First-principles data

Within vdW-DF3-opt2, HfMoSn2S8 (space group C2/m) (at 2 GPa) is found to have a V/N of 21.5 Å³/atom.